Computed values

PBE predicts that FeLuNiO4 (R3m) (+3.6% biaxial strain in the (0001) plane) has a (0001) out-of-plane strain of -3.911 %.
LDA gives siderite (CFeO3) (R-3c) (+2% biaxial strain in the (11-20) plane) an electronic density of states near the Fermi level (within about 0.2 eV) of 1.048 states/eV per atom, a spin polarisation of the electronic states near the Fermi level of -100 % and a highest spin moment of any atom of 3.560 Bohr magnetons. In experiments on unstrained CFeO3 (calcite type, R-3c), the ordered moment is 5 μB (for Fe, neutron diffraction).